Computed values

When kesterite Ag2ZnGeS4 [I-4] is calculated with first-order quasi-harmonic phonons in HSE06 (with r²SCAN's k-mesh correction), the HSE06 equilibrium volume at 300 K with phonon contributions is 22.01 A^3/atom and the absolute ratio of negative- to positive-Grüneisen mode contributions to thermal expansion at 300 K (HSE06) is 11 %.